First-principles data

r2SCAN meta-GGA predicts that recoil-free γ-ray resonance absorption by ruthenium-99 in RuRh6Pd [P4/mmm] has a Ru isomer shift relative to Ru metal of -0.06 mm/s, a Ru quadrupole coupling constant of -0.06 mm/s, a V_zz(Ru) of -0.76 ×10²¹ V/m² and an asymmetry parameter η of the Ru EFG tensor of 0.00. r2SCAN meta-GGA predicts that recoil-free γ-ray resonance absorption by ruthenium-99 in NbMnRuIr [F-43m] has a Ru isomer shift relative to Ru metal of -0.24 mm/s and a Ru quadrupole coupling constant of 0.00 mm/s. r2SCAN meta-GGA gives recoil-free γ-ray resonance absorption by ruthenium-99 in RuAgAs [P4/nmm] a Ru isomer shift relative to Ru metal of -0.58 mm/s, a Ru quadrupole coupling constant of 0.14 mm/s, a V_zz(Ru) of 1.84 ×10²¹ V/m² and an asymmetry parameter η of the Ru EFG tensor of 0.00. r2SCAN meta-GGA gives recoil-free γ-ray resonance absorption by ruthenium-99 in Ru2Al9 [P21/c] a Ru isomer shift relative to Ru metal of -0.19 mm/s, a Ru quadrupole coupling constant of -0.16 mm/s, a V_zz(Ru) of -2.13 ×10²¹ V/m² and an asymmetry parameter η of the Ru EFG tensor of 0.42. r2SCAN meta-GGA predicts that recoil-free γ-ray resonance absorption by ruthenium-99 in Sc2RuRh [P4/mmm] has a Ru isomer shift relative to Ru metal of -0.11 mm/s, a Ru quadrupole coupling constant of 0.18 mm/s, a V_zz(Ru) of 2.34 ×10²¹ V/m² and an asymmetry parameter η of the Ru EFG tensor of 0.00. r2SCAN meta-GGA predicts that recoil-free γ-ray resonance absorption by ruthenium-99 in La2Co3Ru [Cm] has a Ru isomer shift relative to Ru metal of 0.03 mm/s, a Ru quadrupole coupling constant of -0.47 mm/s, a V_zz(Ru) of -6.11 ×10²¹ V/m² and an asymmetry parameter η of the Ru EFG tensor of 0.85. r2SCAN meta-GGA gives the 99Ru Mössbauer spectrum of Mn2Ru(CN)6 [P-31m] a Ru isomer shift relative to Ru metal of 0.01 mm/s, a Ru quadrupole coupling constant of -0.23 mm/s, a V_zz(Ru) of -2.93 ×10²¹ V/m² and an asymmetry parameter η of the Ru EFG tensor of 0.00. r2SCAN+rVV10 gives recoil-free γ-ray resonance absorption by ruthenium-99 in NaRuCl6 [R-3m] a Ru isomer shift relative to Ru metal of -0.12 mm/s, a Ru quadrupole coupling constant of 0.07 mm/s, a V_zz(Ru) of 0.89 ×10²¹ V/m² and an asymmetry parameter η of the Ru EFG tensor of 0.00. r2SCAN meta-GGA gives recoil-free γ-ray resonance absorption by ruthenium-99 in RuSb2O6 [P42/mnm] a Ru isomer shift relative to Ru metal of -0.80 mm/s, a Ru quadrupole coupling constant of -0.40 mm/s, a V_zz(Ru) of -5.12 ×10²¹ V/m² and an asymmetry parameter η of the Ru EFG tensor of 0.17. r2SCAN meta-GGA predicts that recoil-free γ-ray resonance absorption by ruthenium-99 in Ru2Zn2P [P4/mbm] has a Ru isomer shift relative to Ru metal of -0.47 mm/s, a Ru quadrupole coupling constant of -0.29 mm/s, a V_zz(Ru) of -3.75 ×10²¹ V/m² and an asymmetry parameter η of the Ru EFG tensor of 0.30. r2SCAN meta-GGA predicts that the 99Ru Mössbauer spectrum of Ba3ZrRu2O9 [P63/mmc] has a Ru isomer shift relative to Ru metal of -0.24 mm/s, a Ru quadrupole coupling constant of 0.82 mm/s, a V_zz(Ru) of 10.6 ×10²¹ V/m² and an asymmetry parameter η of the Ru EFG tensor of 0.00. r2SCAN meta-GGA predicts that recoil-free γ-ray resonance absorption by ruthenium-99 in YRuPd2Ga4 [R-3m] has a Ru isomer shift relative to Ru metal of -0.59 mm/s, a Ru quadrupole coupling constant of -0.05 mm/s, a V_zz(Ru) of -0.63 ×10²¹ V/m² and an asymmetry parameter η of the Ru EFG tensor of 0.00. r2SCAN meta-GGA predicts that recoil-free γ-ray resonance absorption by ruthenium-99 in Ta7Ru6B8 [P6/m] has a Ru isomer shift relative to Ru metal of -0.16 mm/s, a Ru quadrupole coupling constant of 0.62 mm/s, a V_zz(Ru) of 8.05 ×10²¹ V/m² and an asymmetry parameter η of the Ru EFG tensor of 0.92. r2SCAN meta-GGA gives the 99Ru Mössbauer spectrum of MgCo3Ru3P4 [P-6m2] a Ru isomer shift relative to Ru metal of -0.43 mm/s, a Ru quadrupole coupling constant of 0.55 mm/s, a V_zz(Ru) of 7.06 ×10²¹ V/m² and an asymmetry parameter η of the Ru EFG tensor of 0.61. r2SCAN meta-GGA predicts that recoil-free γ-ray resonance absorption by ruthenium-99 in CrNiRuRh [Pmmm] has a Ru isomer shift relative to Ru metal of 0.00 mm/s, a Ru quadrupole coupling constant of -0.25 mm/s, a V_zz(Ru) of -3.26 ×10²¹ V/m² and an asymmetry parameter η of the Ru EFG tensor of 0.97. r2SCAN meta-GGA gives recoil-free γ-ray resonance absorption by ruthenium-99 in YRu4As12 [Im-3] a Ru isomer shift relative to Ru metal of -0.36 mm/s, a Ru quadrupole coupling constant of 0.60 mm/s, a V_zz(Ru) of 7.73 ×10²¹ V/m² and an asymmetry parameter η of the Ru EFG tensor of 0.00.